First-principles data

Crystal & Symmetry & System & Method & Remark & Result \\
\hline
In$_{3}$GaN$_{4}$(11$\bar{1}$) slab & Cm & outermost layer InGaN$_{2}$, subsurface In$_{2}$N$_{2}$ and, on the other side, outermost layer In$_{2}$N$_{2}$, subsurface InGaN$_{2}$ & DFT (r2SCAN) & - & mean E$_{surf}$ 1.42 J/m2; energy of occupied surface states above the valence band maximum 0.14 eV; mean tensile surface stress τ (in-plane average) -0.9 N/m \\
Ca$_{5}$ZnO$_{6}$ & C2/m & Zn vacancy & r2SCAN with HSE06 band edges & - & E$_{ZPL}$ (electron capture, initial charge -1) 3.92 eV; lattice reorganization energy λ (e⁻ capture, initial q = -1) 0.92 eV; average phonon energy ⟨ħω⟩ for electron trapping at a defect of charge -1 52 meV; lower limit on the Huang–Rhys factor for electron capture by a center of charge -1 17.6; classical barrier for electron capture by multiphonon emission at a center of charge -1 2.46 eV; luminescence band maximum for radiative capture of an electron by the defect with charge -1 3.00 eV \\
NiC$_{2}$O$_{4}$(011) slab & P2$_{1}$/c & outermost layer O, subsurface O and C, from the bulk band edges & r2SCAN+U & - & ionization potential 8.24 eV \\
β-GaS & P63/mmc & As on S's site, in the growth that favours it most & r2SCAN+rVV10 with HSE06 band edges & - & formation energy (charge 0, Fermi level at VBM) 1.41 eV; formation energy (charge -1, Fermi level at VBM) 1.93 eV \\
rock-salt DyP(111) slab & - & outermost layer a half layer of Dy, subsurface P & DFT (r2SCAN) & - & E$_{surf}$ 2.06 J/m2 \\
Hg2CdS3 & Cc & (13-3) surface, ending in Hg2CdS3 over Hg2CdS3, from the bulk band edges & r2SCAN+rVV10 & - & ionization potential 5.98 eV \\
SrMnSeO$_{6}$(0001) slab & P312 & outermost layer a half layer of Sr, subsurface 3 O, from the bulk band edges & hybrid DFT (HSE06) & - & EA 0.66 eV \\
Ta$_{3}$As(001) slab & C2/c & outermost layer Ta, subsurface Ta and Ta & DFT (r2SCAN) & - & displacement of surface tantalum atoms away from the middle of the slab -0.38 Å \\
C8H40N4O16P4 & P21/c & (010) surface, ending in H over H, CH (out of CH3), O (out of PO), H (out of H2N), O, HN (out of H2N), P (out of PO), 2 H (out of CH3), CHO and O, from the bulk band edges & hybrid DFT (HSE06) & - & ionization potential 7.36 eV \\
CdTe$_{0.375}$S$_{0.625}$ & P6$_{3}$mc & random mixed crystal & r2SCAN+rVV10 & - & mixing enthalpy 27.9 meV/atom; enthalpic interaction parameter 0.238 eV per shared site; theoretical density 5.30 g/cm3; excess volume over the linear Vegard interpolation between end members -0.5 % \\
Sr4Ca3Mg & P4/mmm & (100) surface, ending in 4 Sr over Ca3Mg & DFT (r2SCAN) & - & electron work function 2.64 eV \\
chalcopyrite AgGaS$_{2}$ & - & Ag-site Eu, under the most favorable growth conditions for the defect & r2SCAN with HSE06 band edges & further charges may be stable & E$_{form}$ (E$_{F}$ at midgap) 1.21 eV \\
Pt2ZnAl2 & P-3m1 & (0001) surface, ending in Al over Pt & DFT (r2SCAN) & - & E$_{surf}$ 1.56 J/m2 \\
ZnBeTe$_{2}$ & Pmn2$_{1}$ & Te-on-Zn antisite & r2SCAN+rVV10 with HSE06 band edges & - & number of singly occupied orbitals in the +2 charge state 0.00; number of singly occupied orbitals in the +1 charge state 1; number of singly occupied orbitals in the 0 charge state 0.00; number of singly occupied orbitals in the -1 charge state 1; number of singly occupied orbitals in the -2 charge state 0.00 \\
stannite Cu$_{2}$HgSnS$_{4}$ & - & Sn-site Al & r2SCAN with HSE06 band edges & - & (−1/0) level relative to the valence band maximum 0.03 eV; (−1/0) level's depth below the conduction band minimum 0.66 eV \\
Zr(PO4)F & C2/c & Ta on Zr's site & r2SCAN with HSE06 band edges & - & full width at half maximum of the emission band at 300 K for hole capture at charge 0 0.85 eV \\
Ca$_{3}$Al$_{2}$As$_{4}$ & C2/c & interstitial Al & hybrid DFT (HSE06) & - & (−1/0) level relative to the valence band maximum 1.30 eV; (−1/0) level's depth below the conduction band minimum 0.43 eV \\
2H-MoS$_{2}$ & P6$_{3}$/mmc & P-W pair ($\mathrm{P_{S}}$–$\mathrm{W_{Mo}}$) & hybrid DFT (HSE06) & - & complex binding energy ($\mathrm{P_{S}}^{-1}$ + $\mathrm{W_{Mo}}^{0}$ ⇌ ($\mathrm{P_{S}}$–$\mathrm{W_{Mo}}$)$^{-1}$, energy released on pairing) -0.04 eV \\
Ti$_{0.741}$Hf$_{0.259}$Se$_{2}$ & P$\bar{3}$m1 & random mixed crystal & hybrid DFT (HSE06) & - & computed electronic band gap 0.34 eV \\
MgAl2S4 & Pnma & interstitial S & r2SCAN with HSE06 band edges & - & (+1/+2) level relative to the valence band maximum 0.98 eV; (+1/+2) level's depth below the conduction band minimum 3.08 eV; (0/+1) level relative to the valence band maximum 1.27 eV; (0/+1) level's depth below the conduction band minimum 2.79 eV; (−2/0) level relative to the valence band maximum 3.06 eV; (−2/0) level's depth below the conduction band minimum 1.00 eV \\
TiCuGe & Pnma & dilute solid solution of gallium & DFT (r2SCAN) & it replaces Ge; with a chemical potential of -0.27 eV for the replaced atom & E$_{sol}$ relative to the pure solute element 0.02 eV \\
antiperovskite Fe$_{3}$SnC(110) slab & - & outermost layer a half layer of Fe, subsurface FeSnC & DFT (r2SCAN) & - & isotropic surface stress f (tensile positive) 0.7 N/m \\
beta-Ga$_{2}$O$_{3}$ & C2/m & Be-Be pair ($\mathrm{Be_{Ga}}$–$\mathrm{Be_{Ga}}$) & hybrid DFT (HSE06) & the host may rearrange around Be_Ga–Be_Ga(+2); shallow levels aren't counted & highest stable charge state q$_{max}$ 2 e \\
double perovskite Ba$_{2}$NiMoO$_{6}$(100) slab & - & outermost layer O, subsurface 2 Ba, from the bulk band edges & r2SCAN+U & - & ionization potential 4.17 eV \\
Cd4Te3S & Pmm2 & S on Cd's site, site 1a at 0 0 0 & DD-RSH-CAM & - & (+1/+2) level relative to the valence band maximum 0.07 eV; (+1/+2) level's depth below the conduction band minimum 1.63 eV; (0/+1) level relative to the valence band maximum 0.40 eV; (0/+1) level's depth below the conduction band minimum 1.30 eV; (−2/0) level relative to the valence band maximum 1.36 eV; (−2/0) level's depth below the conduction band minimum 0.34 eV \\
Ca3Ga4Ge2 & C2/m & (100) surface, ending in half a plane of Ca over Ga & DFT (r2SCAN) & - & electron work function 3.51 eV \\
Mg2Ga5 & I4/mmm & (100) surface, ending in MgGa over MgGa & DFT (r2SCAN) & - & electron work function 3.84 eV \\
CoMn(PO$_{4}$)$_{2}$(10$\bar{1}$) slab & P2$_{1}$/m & outermost layer 2 O, subsurface O & r2SCAN+U & - & isotropic surface stress f (tensile positive) -0.3 N/m \\
Zn$_{3}$TeS$_{2}$ & Cc & S-on-Te antisite, under the most favorable growth conditions for the defect & r2SCAN with HSE06 band edges & - & E$_{form}$ (E$_{F}$ at midgap) 0.09 eV \\
Nb$_{6}$Ni$_{16}$Si$_{7}$(111) slab & Fm$\bar{3}$m & outermost layer 3 Ni, subsurface Ni$_{2}$Si$_{4}$ & DFT (r2SCAN) & - & electron work function 4.58 eV \\
luzonite Ga$_{3}$AlAs$_{4}$(110) slab & P$\bar{4}$3m & outermost layer Ga$_{2}$As$_{2}$, subsurface GaAlAs$_{2}$, from the bulk band edges & hybrid DFT (HSE06) & - & ionization potential 5.45 eV \\
InGa$_{7}$O$_{12}$ & P$\bar{1}$ & interstitial Ga, under the most favorable growth conditions for the defect & r2SCAN with HSE06 band edges & further charges may be stable & formation energy (charge +3, Fermi level at VBM) -5.66 eV; formation energy (charge +2, Fermi level at VBM) -1.89 eV; formation energy (charge +1, Fermi level at VBM) 1.43 eV \\